Simulation summary

At the transition-state theory on CCSD(T)//PBE0-D3(BJ) level, the gas-phase reaction Y(OMe)3 → YH(OMe)2 + HCHO (remark: not checked against measurements; the saddle lies below the separated products) shows a log10 of the high-pressure-limit rate constant in s⁻¹ at 200 °C of -10.7, a log10 of the high-pressure-limit rate constant in s⁻¹ at 300 °C of -5.6 and a log10 of the high-pressure-limit rate constant in s⁻¹ at 400 °C of -2.0.